DFT results

[LDA] K2NaZnF6 (potassium sodium zinc fluoride) (Fm-3m): density of states within about 0.2 eV of the Fermi energy = 0.805 states/eV per atom
[HSE06] GdB2 (gadolinium boride) (P6/mmm), (11-20) surface plane, 6.5 Å film: density of states within about 0.2 eV of the Fermi energy = 0.372 states/eV per atom, spin polarization ratio near the Fermi energy = 3.77 %, highest spin magnetic moment among all atomic sites = 7.106 μ_B
[PBEsol] ZrNiB4 (zirconium nickel boride) (Cmmm), (0 1 0) surface plane, 9.1 Å film: density of states within about 0.2 eV of the Fermi energy = 0.251 states/eV per atom
[BEEF-vdW] MnAl6Si2 (manganese aluminum silicide) (P-62m), (10-10) surface plane, 5.9 Å film: density of states within about 0.2 eV of the Fermi energy = 0.384 states/eV per atom, highest spin magnetic moment among all atomic sites = 1.237 μ_B
[TM] NbRu5Si4 (niobium ruthenium silicide) (P4/mmm), (1 0 1) surface plane, 8.6 Å film (remark: doubtful): density of states within about 0.2 eV of the Fermi energy = 0.520 states/eV per atom
[optB88-vdW] Ta-W-Al compound Ta5W4Al (P4/mmm): density of states within about 0.2 eV of the Fermi energy = 0.533 states/eV per atom
[HSE06] Sr-Au-Cu compound Sr3Au4Cu2 (C2/m): density of states within about 0.2 eV of the Fermi energy = 0.322 states/eV per atom
[r2SCAN] BaUTe4 (barium uranium telluride) (C2/m), (1 0 0) surface plane, 6.1 Å film: density of states within about 0.2 eV of the Fermi energy = 0.303 states/eV per atom, spin polarization ratio near the Fermi energy = 65.09 %, highest spin magnetic moment among all atomic sites = 2.423 μ_B